{"compound": "AlNb₆SiC₄", "space_group": "P-6m2, No. 187", "method": "PET-MAD-S 1.6 (machine-learned potential)", "Voigt–Reuss–Hill shear modulus [GPa]": 112.3, "isotropic Young's modulus in the Voigt–Reuss–Hill (VRH) scheme [GPa]": 284.1, "C11 [GPa]": 316.1, "C12 [GPa]": 112.2, "C13 [GPa]": 164.8, "C33 [GPa]": 302.0}
{"compound": "InGaSb2", "space_group": "P3m1", "method": "GGA-PBE", "remark": "doubtful", "Voigt–Reuss–Hill shear modulus [GPa]": 22.53, "isotropic Young's modulus in the Voigt–Reuss–Hill (VRH) scheme [GPa]": 56.80, "C11 [GPa]": 71.22, "C12 [GPa]": 25.99, "C13 [GPa]": 18.75, "C33 [GPa]": 86.76}
{"compound": "ordered In₀.₆₂₅Ga₀.₃₇₅Te", "space_group": "P3m1, No. 156", "method": "MACE-MPA-0+D3(BJ) (machine-learned potential)", "Voigt–Reuss–Hill shear modulus [GPa]": 13.40, "isotropic Young's modulus in the Voigt–Reuss–Hill (VRH) scheme [GPa]": 33.17, "C11 [GPa]": 54.92, "C12 [GPa]": 21.14, "C13 [GPa]": 8.15, "C33 [GPa]": 24.87}
{"compound": "SnSrF₄", "space_group": "R-3m, No. 166", "method": "SevenNet-l3i5 (machine-learned potential)", "Voigt–Reuss–Hill shear modulus [GPa]": 26.57, "isotropic Young's modulus in the Voigt–Reuss–Hill (VRH) scheme [GPa]": 70.50, "C11 [GPa]": 104.1, "C12 [GPa]": 50.61, "C13 [GPa]": 51.12, "C33 [GPa]": 95.78}
{"compound": "In₂Mn₃Re₃C₂", "space_group": "P-4m2, No. 115", "method": "PET-OMat-S (machine-learned potential)", "remark": "not the ground state", "Voigt–Reuss–Hill shear modulus [GPa]": 75.74, "isotropic Young's modulus in the Voigt–Reuss–Hill (VRH) scheme [GPa]": 193.7, "configurational energy (P4mm ordering taken as zero) [meV per atom]": -20.09}
{"compound": "PbSiGe₂", "space_group": "P3m1, No. 156", "method": "PET-OMAD-S (machine-learned potential)", "Voigt–Reuss–Hill shear modulus [GPa]": 21.51, "isotropic Young's modulus in the Voigt–Reuss–Hill (VRH) scheme [GPa]": 56.97, "C11 [GPa]": 84.37, "C12 [GPa]": 44.35, "C13 [GPa]": 29.52, "C33 [GPa]": 110.8}
{"compound": "W₂SeO₉", "space_group": "Cmmm, No. 65", "method": "MACE-MPA-0 (machine-learned potential)", "Voigt–Reuss–Hill shear modulus [GPa]": 93.16, "isotropic Young's modulus in the Voigt–Reuss–Hill (VRH) scheme [GPa]": 228.3}
{"compound": "PbSnI4", "space_group": "R-3m", "method": "LDA", "Voigt–Reuss–Hill shear modulus [GPa]": 8.22, "isotropic Young's modulus in the Voigt–Reuss–Hill (VRH) scheme [GPa]": 21.22, "C11 [GPa]": 31.56, "C12 [GPa]": 11.93, "C13 [GPa]": 11.04}
{"compound": "AlSc2InN4", "space_group": "P4/mmm", "method": "GGA-PBEsol", "Voigt–Reuss–Hill shear modulus [GPa]": 142.8, "isotropic Young's modulus in the Voigt–Reuss–Hill (VRH) scheme [GPa]": 348.9, "C11 [GPa]": 375.6, "C12 [GPa]": 127.0, "C13 [GPa]": 132.4}
{"compound": "ScIn2AlO6", "space_group": "Cm", "method": "MACE-MPA-0 (machine-learned potential)", "Voigt–Reuss–Hill shear modulus [GPa]": 45.97, "isotropic Young's modulus in the Voigt–Reuss–Hill (VRH) scheme [GPa]": 122.3, "VRH Poisson's ratio": 0.330, "longitudinal wave speed cL in a polycrystal [km s⁻¹]": 5.993, "S-wave velocity of the polycrystalline material [km s⁻¹]": 3.017, "Debye temperature from elastic constants [K]": 427.6}
{"compound": "cubic ZrPbO₃", "method": "GGA-PBEsol", "Voigt–Reuss–Hill shear modulus [GPa]": 82.33, "isotropic Young's modulus in the Voigt–Reuss–Hill (VRH) scheme [GPa]": 212.6, "C11 [GPa]": 326.1, "C12 [GPa]": 91.57, "C44 [GPa]": 64.78, "experiment": "C11 212.3 GPa (cubic perovskite, single crystal, paraelectric phase, about 151 K above the antiferroelectric transition, Brillouin light scattering), C44 62.6 GPa (cubic perovskite, single crystal, paraelectric phase, close to the antiferroelectric transition temperature, Brillouin light scattering)"}
{"compound": "GaBP₂", "space_group": "R3m, No. 160", "method": "LDA", "Voigt–Reuss–Hill shear modulus [GPa]": 83.54, "isotropic Young's modulus in the Voigt–Reuss–Hill (VRH) scheme [GPa]": 202.1, "C11 [GPa]": 219.5, "C12 [GPa]": 53.83, "C13 [GPa]": 52.78}
{"compound": "CdNaP", "space_group": "P6₃mc, No. 186", "method": "BLYP", "Voigt–Reuss–Hill shear modulus [GPa]": 13.87, "isotropic Young's modulus in the Voigt–Reuss–Hill (VRH) scheme [GPa]": 35.25, "C11 [GPa]": 75.72, "C12 [GPa]": 29.27, "C13 [GPa]": 3.94, "C33 [GPa]": 33.80}
{"compound": "AlBaSiH", "space_group": "P3m1, No. 156", "method": "rVV10", "Voigt–Reuss–Hill shear modulus [GPa]": 38.01, "isotropic Young's modulus in the Voigt–Reuss–Hill (VRH) scheme [GPa]": 90.89, "C11 [GPa]": 123.3, "C12 [GPa]": 29.34, "C13 [GPa]": 23.92}
{"compound": "Hf2VC3", "space_group": "P21/m", "method": "PET-OMat-S (machine-learned potential)", "Voigt–Reuss–Hill shear modulus [GPa]": 170.6, "isotropic Young's modulus in the Voigt–Reuss–Hill (VRH) scheme [GPa]": 415.2, "maximum phonon frequency at Γ (simulation cell) [1/cm]": 685.3, "configurational energy (P2/m ordering taken as zero) [meV per atom]": -26.79, "VRH Poisson's ratio": 0.217, "longitudinal wave speed cL in a polycrystal [km s⁻¹]": 6.602}
{"compound": "Sn5Se2Te3", "space_group": "R-3m", "method": "PET-OMat-S (machine-learned potential)", "Voigt–Reuss–Hill shear modulus [GPa]": 20.51, "isotropic Young's modulus in the Voigt–Reuss–Hill (VRH) scheme [GPa]": 52.60, "C11 [GPa]": 66.21, "C12 [GPa]": 20.76, "C13 [GPa]": 33.72, "C33 [GPa]": 53.89}
{"compound": "NbTa₂Na₃O₉", "space_group": "P-3m1, No. 164", "method": "SevenNet-l3i5 (machine-learned potential)", "Voigt–Reuss–Hill shear modulus [GPa]": 99.82, "isotropic Young's modulus in the Voigt–Reuss–Hill (VRH) scheme [GPa]": 254.5, "C11 [GPa]": 314.0, "C12 [GPa]": 108.1, "C13 [GPa]": 143.2, "C33 [GPa]": 278.8}
{"compound": "Al₂InScN₄", "space_group": "I-4, No. 82", "method": "GGA-PBE", "Voigt–Reuss–Hill shear modulus [GPa]": 71.54, "isotropic Young's modulus in the Voigt–Reuss–Hill (VRH) scheme [GPa]": 186.6, "C11 [GPa]": 223.7, "C12 [GPa]": 129.3, "C13 [GPa]": 133.0}
{"compound": "Sn₅Si₉", "space_group": "R3m, No. 160", "method": "MACE-MPA-0 (machine-learned potential)", "Voigt–Reuss–Hill shear modulus [GPa]": 27.70, "isotropic Young's modulus in the Voigt–Reuss–Hill (VRH) scheme [GPa]": 73.66, "C11 [GPa]": 113.0, "C12 [GPa]": 54.88, "C13 [GPa]": 47.78, "C33 [GPa]": 121.7}
{"compound": "TaScLi", "space_group": "P6₃/mmc, No. 194", "method": "PET-OMat-S (machine-learned potential)", "Voigt–Reuss–Hill shear modulus [GPa]": 28.63, "isotropic Young's modulus in the Voigt–Reuss–Hill (VRH) scheme [GPa]": 75.39, "C11 [GPa]": 93.82, "C12 [GPa]": 47.39, "C13 [GPa]": 40.62, "C33 [GPa]": 195.2}
{"compound": "ordered AlSe₀.₇₅S₀.₂₅", "space_group": "P3m1, No. 156", "method": "MACE-MPA-0+D3(BJ) (machine-learned potential)", "Voigt–Reuss–Hill shear modulus [GPa]": 22.90, "isotropic Young's modulus in the Voigt–Reuss–Hill (VRH) scheme [GPa]": 57.61, "C11 [GPa]": 99.20, "C12 [GPa]": 34.72, "C13 [GPa]": 18.81, "C33 [GPa]": 45.84}
{"compound": "ordered ZnS₀.₅Te₀.₅", "space_group": "P-4m2, No. 115", "method": "PET-OMat-S (machine-learned potential)", "Voigt–Reuss–Hill shear modulus [GPa]": 25.52, "isotropic Young's modulus in the Voigt–Reuss–Hill (VRH) scheme [GPa]": 65.72, "C11 [GPa]": 96.76, "C12 [GPa]": 19.98, "C13 [GPa]": 39.22, "C33 [GPa]": 74.17}
{"compound": "SbAl₅PAs₅", "space_group": "Cm, No. 8", "method": "MACE-MPA-0 (machine-learned potential)", "Voigt–Reuss–Hill shear modulus [GPa]": 21.68, "isotropic Young's modulus in the Voigt–Reuss–Hill (VRH) scheme [GPa]": 58.98, "VRH Poisson's ratio": 0.360, "longitudinal wave speed cL in a polycrystal [km s⁻¹]": 5.072, "S-wave velocity of the polycrystalline material [km s⁻¹]": 2.370, "Debye temperature from elastic constants [K]": 276.4}
{"compound": "B₂NP", "space_group": "Cm, No. 8", "method": "PBE+D3(BJ)", "Voigt–Reuss–Hill shear modulus [GPa]": 111.1, "isotropic Young's modulus in the Voigt–Reuss–Hill (VRH) scheme [GPa]": 279.7, "VRH Poisson's ratio": 0.258, "longitudinal wave speed cL in a polycrystal [km s⁻¹]": 10.86, "S-wave velocity of the polycrystalline material [km s⁻¹]": 6.200, "Debye temperature from elastic constants [K]": 966.4}
{"compound": "1T-HfSe₂", "method": "LDA", "Voigt–Reuss–Hill shear modulus [GPa]": 29.04, "isotropic Young's modulus in the Voigt–Reuss–Hill (VRH) scheme [GPa]": 70.23, "C11 [GPa]": 128.1, "C12 [GPa]": 25.81, "C13 [GPa]": 10.19, "C33 [GPa]": 52.19}
{"compound": "Nb₂TaC₃", "space_group": "P-6m2, No. 187", "method": "PET-OMAD-S (machine-learned potential)", "Voigt–Reuss–Hill shear modulus [GPa]": 116.9, "isotropic Young's modulus in the Voigt–Reuss–Hill (VRH) scheme [GPa]": 305.6, "C11 [GPa]": 429.0, "C12 [GPa]": 148.5, "C13 [GPa]": 159.9, "C33 [GPa]": 609.3}
{"compound": "ZrS₃", "space_group": "P2₁/m, No. 11", "system": "on the lattice of TiS3", "method": "PBE+D3(BJ)", "Voigt–Reuss–Hill shear modulus [GPa]": 41.67, "isotropic Young's modulus in the Voigt–Reuss–Hill (VRH) scheme [GPa]": 108.3, "VRH Poisson's ratio": 0.299}
{"compound": "Au2HgSiTe4", "space_group": "I-42m", "method": "MACE-MPA-0+D3(BJ) (machine-learned potential)", "Voigt–Reuss–Hill shear modulus [GPa]": 8.68, "isotropic Young's modulus in the Voigt–Reuss–Hill (VRH) scheme [GPa]": 24.59, "C11 [GPa]": 58.30, "C12 [GPa]": 49.19, "C13 [GPa]": 45.08, "C33 [GPa]": 51.45}
{"compound": "PdFeMn₆", "space_group": "Pm-3, No. 200", "method": "PET-OMat-S (machine-learned potential)", "remark": "not the ground state", "Voigt–Reuss–Hill shear modulus [GPa]": 62.15, "isotropic Young's modulus in the Voigt–Reuss–Hill (VRH) scheme [GPa]": 162.3, "C11 [GPa]": 285.1, "C12 [GPa]": 66.63, "C44 [GPa]": 41.81, "VRH Poisson's ratio": 0.306}
{"compound": "HfMg₄SiO₈", "space_group": "F-43m, No. 216", "method": "r²SCAN", "Voigt–Reuss–Hill shear modulus [GPa]": 75.71, "isotropic Young's modulus in the Voigt–Reuss–Hill (VRH) scheme [GPa]": 196.7, "C11 [GPa]": 245.6, "C12 [GPa]": 121.8, "C44 [GPa]": 86.65}
{"compound": "ε-InSe", "space_group": "P-6m2, No. 187", "method": "PBE+D3(BJ)", "Voigt–Reuss–Hill shear modulus [GPa]": 14.48, "isotropic Young's modulus in the Voigt–Reuss–Hill (VRH) scheme [GPa]": 36.80, "C11 [GPa]": 61.99, "C12 [GPa]": 22.68, "C13 [GPa]": 13.19}
{"compound": "Ga₂Y", "space_group": "P6/mmm, No. 191", "method": "MACE-MPA-0 (machine-learned potential)", "Voigt–Reuss–Hill shear modulus [GPa]": 52.63, "isotropic Young's modulus in the Voigt–Reuss–Hill (VRH) scheme [GPa]": 127.5, "C11 [GPa]": 175.5, "C12 [GPa]": 39.59, "C13 [GPa]": 48.37, "C33 [GPa]": 80.34}